Task: estimate the r²SCAN result for the point defect Mo_i in cubic ZnS.
Answer: Bader charge of the Mo atom (defect charge +3) 1.32 e, Bader charge of the Mo atom (defect charge +2) 1.05 e, Bader charge of the Mo atom (defect charge +1) 0.78 e and Bader charge of the Mo atom (defect charge 0) 0.54 e

Task: estimate the PBEsol on r²SCAN+rVV10 geometries result for a shorted capacitor of wurtzite Al0.67Sc0.33N (0001) between Pt(111) electrodes (8 cation planes thick, ordered alloy with zigzag chains of the rarer cation, fcc Pt strained to fit the film, abrupt single-domain model, with W in place of the metal of the electrode's first plane at its top interface, polarized away from the top interface) (remark: not checked against measurements).
Answer: shift of the top interface's electron barrier from the unmodified interface's -1.06 eV

Q: What does r²SCAN give for a Ga atom (bonded to 4 O; 2.46 Å from the defect) at an O vacancy holding two H (charge +2; as one H on metal and a hydroxyl; the missing O was bonded to 2 Ga and 1 Zn; nearest metals Ga at 1.9 Å, Ga at 1.9 Å, Ga at 2.9 Å, Zn at 3.0 Å and Zn at 3.3 Å) in gallium zinc oxide (amorphous, 1 Ga per 2 Zn) (remark: not checked against measurements; a learned potential made the glass; without the cell's charged background, about 0.2 eV higher per unit of positive charge; with the core hole its sign may differ)?
A: The initial-state Ga 1s binding-energy shift (relative to its element's mean in the defect-free film) is 0.34 eV and the initial-state Ga 1s binding-energy shift (relative to the same atom without the defect) is 0.23 eV.

Q: What does optB88-vdW//rev-vdW-DF2 give for the reaction HCHO* → CH2* + O* on Mo(110) precovered with 1.1 PhMe per nm² (1.75 nm² cell) (remark: the same calculation in rev-vdW-DF2 missed its lab check on clean surfaces' barriers; the clean surface's cell may differ in width)?
A: The energy of the transition state less that on the clean surface, both relative to the gas is -0.02 eV.